Simulation summary

N12 gives GaW$_2$Ta [Ama2, #40] (cell parameters taken from TaW$_2$Sn) a computed band-gap energy of 0.00 eV.

SCAN predicts that beta-tetrathiafulvalene (C$_6$H$_4$S$_4$) (P = 4.5 GPa) (remark: doubtful) has a conduction-band effective mass of 1.86 m₀.

PBEsol+SOC gives Ni$_2$PtMn [P4/mmm, #123] a N(E) within ~0.2 eV of E$_F$ of 1.087 states/eV per atom, a largest local spin magnetic moment μ$_{spin}$ of 3.277 μ_B and a max. abs. orbital moment on a single atom of 0.075 μ_B.

PBEsol gives Cd2Ga2Sn3 [C2/c] (P-1 order with 75% unlike pairs) a formation energy from the elements of 0.06 eV per atom.

PBEsol gives Ru$_2$YGeP [I4mm, #107] an atomic volume of 16.3 Å^3/atom.

r2SCAN+rVV10 gives Cr$_2$BaO$_5$ [Pmmn, #59] (uniaxial [001] strain of +1.5%) (remark: doubtful: the result may have an error that comes from the set-up or the analysis) a largest local spin magnetic moment μ$_{spin}$ of 1.587 μ_B.

r²SCAN gives SnIn$_2$Cu$_4$Ca [R$\bar{3}$m, #166] a N(E) within ~0.2 eV of E$_F$ of 0.367 states/eV per atom.

WC gives Mg$_2$Ti$_5$ [C2/m, #12] (uniaxial [010] strain of +2.25%) a N(E) within ~0.2 eV of E$_F$ of 1.355 states/eV per atom.

r²SCAN gives AgPbTeF [P4/nmm, #129] (remark: without LO-TO splitting) an ω$_{max}$(Γ) of 231 cm⁻¹.

rVV10 gives C6Al2Cl10N2S4 [P-1] (at 1.5 GPa) (remark: doubtful) a conduction-band effective mass of 1.72 m₀.

PBEsol gives AgBGeO$_4$ [I$\bar{4}$, #82] an atomic volume of 11.8 Å^3/atom.

PBEsol predicts that HfTiCN [R3m, #160] has a formation energy from the elements of -1.48 eV per atom.

PBEsol predicts that BaSc4O7 [Pmmn] has a formation energy from the elements of -3.43 eV per atom.

MACE-MPA-0 (machine-learned potential) predicts that BaBiCuS3 [Cmcm] has an atomic volume of 25.1 Å^3/atom.

MS2 predicts that CaC$_2$-III has a conduction-band effective mass of 0.51 m₀.

r²SCAN predicts that TiW$_5$Ta [Fmm2, #42] has a ρ of 16.83 g/cc, an average nearest-neighbour interatomic distance of 2.732 Å, a lattice parameter along the a axis of 3.182 Å, a length of lattice vector b of 4.524 Å, a lattice parameter c of 31.47 Å and an avg. NN distance at the Ti site (8 neighbors) of 2.760 Å.

HSE06 gives MoW$_5$Ta [Fmm2, #42] (ε$_{biax}$ = -4.5% in the (001) plane) a N(E) within ~0.2 eV of E$_F$ of 0.308 states/eV per atom, an energy relative to the unstrained structure of 118.4 meV/atom and an average in-plane stress (tensile positive) of -29.56 GPa.

OFR2 gives Al$_2$Fe$_3$ [Fdd2, #43] (remark: doubtful: it includes the strain energy of another functional's geometry) a formation energy from the elements of -0.18 eV per atom.

PBEsol gives WNi4 [I4/m] a formation energy from the elements of -0.13 eV per atom.

HSE06+D3 predicts that CCl$_3$F$_3$Ge [C2/m, #12] (uniaxial [100] strain of +2%) has an atomic volume of 23.2 Å^3/atom.

rev-vdW-DF2 predicts that As$_2$S$_2$Te [R3m, #160] has a conduction-band effective mass of 0.22 m₀.

PET-OMat-S (machine-learned potential) gives Co2NiPt2 [R3m] (remark: without LO-TO splitting) an ω$_{max}$(Γ) of 217 cm⁻¹.

r²SCAN predicts that In$_6$CoLa [P4/mmm, #123] has a N(E) within ~0.2 eV of E$_F$ of 0.413 states/eV per atom, a Hill-averaged shear modulus G$_H$ of 31.77 GPa, a Young's modulus (Voigt–Reuss–Hill average) of 82.25 GPa, a single-crystal elastic constant C11 of 106.1 GPa, a single-crystal elastic constant C12 of 48.94 GPa and a single-crystal elastic constant C13 of 48.41 GPa.

PET-OMat-S (machine-learned potential) gives Ni$_3$Nb$_2$ [I4/mmm, #139] a formation energy from the elements of -0.14 eV per atom.